amorphous SiO2 with one OH group to six Si (modelled as Si36O75H6), reaction Si-OH + HF → Si-F + H2O of one molecule with one Si-OH bond, at one 1.61 Å bond picked as typical, with the attacked Si bonded to 4 O, and the leaving O to 1 H and 1 Si at an angle of 127° to the bond
functional: r2SCAN on r2SCAN+rVV10 geometries
remark: not checked against measurements; the glass is a bond-switching model
energy of the molecule beside the bond before it reacts (relative to the free gas and the empty glass): -0.41 eV